## wurtzite GaN with Lu on 33.3% of the cation sites, (0001) film at -3% biaxial strain, one quasi-random Ga32Lu16N48 cell, single domain
r2SCAN+rVV10 results
remark: not checked against measurements
piezoelectric stress coefficient e33: 0.89 C/m²
piezoelectric stress coefficient e31: -0.63 C/m²
piezoelectric stress coefficient e15: -0.52 C/m²
effective piezoelectric stress coefficient e31,f of a clamped film: -1.03 C/m²

## w-Al0.67Sc0.33N:B with B at 16.7% of cation sites, (0001) film at +1% biaxial strain, one quasi-random Al24Sc16B8N48 cell, single domain
PBEsol results
remark: not checked against measurements
piezoelectric stress coefficient e33: 2.92 C/m²
piezoelectric stress coefficient e31: -0.52 C/m²
piezoelectric stress coefficient e15: -0.23 C/m²
effective piezoelectric stress coefficient e31,f of a clamped film: -2.60 C/m²

## wurtzite GaN co-doped with Mg (16.7% of cation sites) and Ge (16.7% of cation sites), stress-free, one quasi-random Ga32Mg8Ge8N48 cell, single domain
HSE06 results
remark: not checked against measurements
piezoelectric stress coefficient e33: 0.85 C/m²
piezoelectric stress coefficient e31: -0.42 C/m²
piezoelectric stress coefficient e15: -0.29 C/m²
effective piezoelectric stress coefficient e31,f of a clamped film: -0.65 C/m²

## Pca2₁ HfO2 with In on 6.25% and Ta on 6.25% of the cation sites, stress-free, one quasi-random Hf28In2Ta2O64 cell, single domain, axis 1 the long one and 3 along the polarization as counted from fluorite
LDA results
remark: not checked against measurements
piezoelectric stress coefficient e33: -1.48 C/m²
piezoelectric stress coefficient e31: -1.48 C/m²
piezoelectric stress coefficient e32: -1.34 C/m²
piezoelectric stress coefficient e15: -0.18 C/m²
piezoelectric stress coefficient e24: 0.70 C/m²

## w-AlN:Lu with Lu at 8.33% of cation sites, stress-free, one quasi-random Al44Lu4N48 cell, single domain
r2SCAN results
remark: not checked against measurements
piezoelectric stress coefficient e33: 1.65 C/m²
piezoelectric stress coefficient e31: -0.62 C/m²
piezoelectric stress coefficient e15: -0.29 C/m²
effective piezoelectric stress coefficient e31,f of a clamped film: -1.20 C/m²

## Gd-substituted polar orthorhombic Hf0.5Zr0.5O2 with Gd on 12.5% of cation sites and 3.12% of the O sites vacant to compensate it, (111) film at +2% biaxial strain, one quasi-random Hf14Zr14Gd4O62 cell, single domain, axis 1 the long one and 3 along the polarization as counted from fluorite
PBEsol results
remark: not checked against measurements; the polar phase is strongly distorted; functionals disagree widely
piezoelectric stress coefficient e33: -0.17 C/m²

## wurtzite GaN with Zn on 2.08% of the cation sites and O on 2.08% of the anion sites, stress-free, one quasi-random Ga47ZnN47O cell, single domain
LDA results
remark: not checked against measurements
piezoelectric stress coefficient e33: 0.82 C/m²
piezoelectric stress coefficient e31: -0.46 C/m²
piezoelectric stress coefficient e15: -0.32 C/m²
effective piezoelectric stress coefficient e31,f of a clamped film: -0.67 C/m²

## wurtzite Al0.75Sc0.25N with C on 4.17% of the anion sites and O on 4.17% of the anion sites, stress-free, one quasi-random Al36Sc12C2N44O2 cell, single domain
r2SCAN results
remark: not checked against measurements
piezoelectric stress coefficient e33: 2.42 C/m²
piezoelectric stress coefficient e31: -0.79 C/m²
piezoelectric stress coefficient e15: -0.24 C/m²
effective piezoelectric stress coefficient e31,f of a clamped film: -2.04 C/m²